Crystal  Symmetry  Functional  Remark  Alloy formation enthalpy from the Fm-3m parent compounds Mg2Ge and Mg2Sn [meV atom⁻¹]
Mg8Sn3Ge  Pm-3m  PW91  doubtful: it includes the strain energy of another functional's geometry  11.43